When Pd₅InP in P4/mmm is calculated with PET-OMat-S (machine-learned potential), the ΔEf is -0.56 eV atom⁻¹.
We ran DFT-LDA on Os₄Cd₃Si₃ in C2/m and found that its ΔEf is 0.04 eV atom⁻¹.
We ran DFT (PBE) on HfZr₂S₆ in P-3m1 and found that its ΔEf is -1.25 eV atom⁻¹.
When InGaS₂ in R3m is calculated with PBE+D3(BJ), the ΔEf is -0.62 eV atom⁻¹.
When Mg3CdZn4O8 in Pm is calculated with MACE-MPA-0 (machine-learned potential), the ΔEf is -1.95 eV atom⁻¹.
When paraelectric RbH₂PO₄ in I-42d is calculated with PBE+D3(BJ) (remark: doubtful: it includes the strain energy of another functional's geometry), the ΔEf is -1.90 eV atom⁻¹. As measured, RbH2PO4 (I-42d) has a formation enthalpy of -1569.7 kJ/mol (298 K).
We ran DFT (PBE) on ScTaGa₂ in Pmn2₁ (remark: doubtful: it includes the strain energy of another functional's geometry) and found that its ΔEf is -0.35 eV atom⁻¹.
We ran DFT (PBE) on Ga2ScN3 in P63mc and found that its ΔEf is -0.79 eV atom⁻¹.
When Ga₃AlN₄ in P3m1 is calculated with DFT-LDA (remark: doubtful: it includes the strain energy of another functional's geometry), the ΔEf is -0.95 eV atom⁻¹.
When a nanosheet of SnSSe is calculated with DFT (PBEsol) (remark: doubtful: it includes the strain energy of another functional's geometry), the ΔEf is -0.38 eV atom⁻¹.
We ran DFT (PBE) on TmFeBC in P4₁ and found that its ΔEf is -0.27 eV atom⁻¹.
We ran MS2 on NiAgCuAl in F-43m and found that its ΔEf is -0.13 eV atom⁻¹.